{"compound": "H interstitial near the Ge(110) interface with GeO₂", "system": "0.9 Å into the amorphous GeO2 from interface 2, bonded to 1 O at charge +1, bonded to 1 O at charge -1", "method": "TASK", "remark": "one site in one model; includes a wider rearrangement of the stack; the H stays a proton, with its electrons on the stack's own atoms; the same calculation in HSE06 missed its lab check", "(+1/-1) charge transition level above the Ge VBM [eV]": 0.35}